{"compound": "GeS4Sn", "system": "two-dimensional (2D) nanosheet, on the lattice of SnGeSe4", "method": "DFT-HSE06", "electron affinity χ [eV]": 5.7}